Within OFR2, K2VFCl4 [P4/mmm] is found to have a density of states within about 0.2 eV of the Fermi level of 0.362 states/eV per atom, a spin polarisation near the Fermi level of 100 % and a largest spin moment on one atom of 1.834 μB.
Within PET-MAD-S 1.6 (machine-learned potential), CuTaF₆ [P4₂/mcm] is found to have a shear modulus (Hill average) of 10.41 GPa, a Young's modulus (Hill average) of 29.36 GPa, an elastic constant C11 of 80.54 GPa, an elastic constant C12 of 46.62 GPa, an elastic constant C13 of 40.87 GPa and an elastic constant C33 of 74.70 GPa.
Within MACE-MPA-0 (machine-learned potential), Hf₂Sn [I4/mmm] is found to have a lowest optical phonon at the zone centre (negative if imaginary) of 102.8 cm⁻¹.
Within hybrid DFT (HSE06), Heusler FeCo2In [Fm-3m] is found to have a bulk modulus of 110 GPa.
Au₄Ag₂Cd₃ [C2/m] ((010) plane strained biaxially by -0.8%) was studied in DFT (r2SCAN), where its density of states within about 0.2 eV of the Fermi level equals 0.291 states/eV per atom, its energy relative to the unstrained cell equals 1.092 meV/atom and its mean in-plane stress, positive in tension equals -1.121 GPa.
Hg3Zn3SSe5 [P3m1] (+3.6% biaxial strain in the (0001) plane) was studied in DFT (r2SCAN), where its lattice constant a equals 4.288 Å, its lattice constant c equals 20.12 Å, its density equals 6.349 g/cm³, its mean distance to the nearest neighbour equals 2.533 Å, its shortest distance from Zn to its first shell of neighbours equals 2.461 Å and its longest distance from Zn to its first shell of neighbours equals 2.571 Å.
Within OFR2, Mo₂C [Pnma] is found to have a formation energy of -0.17 eV per atom. Experimentally, Mo2C (phase not stated) has a formation enthalpy of -11 kcal/mol (298 K, combustion calorimetry).
VNiSi [P6₃/mmc] was studied in hybrid DFT (HSE06), where its volume equals 11.7 Å³ per atom.
Cs2CdSi [Cmcm] was studied in PET-OMat-S (machine-learned potential), where its bulk modulus equals 11 GPa.
SrLiBi [P6̄m2] was studied in hybrid DFT (HSE06), where its elastic Debye temperature equals 208.0 K.
PbH2S2 [P-3m1] was studied in r2SCAN+rVV10, where its shear modulus (Hill average) equals 7.22 GPa, its Young's modulus (Hill average) equals 19.34 GPa, its elastic constant C11 equals 37.09 GPa, its elastic constant C12 equals 24.39 GPa and its elastic constant C13 equals 13.35 GPa.
Within r2SCAN+D3(BJ), CH₈N₄O₄S [P1̄] (at p = 1.5 GPa) is found to have a calculated band gap of 5.85 eV.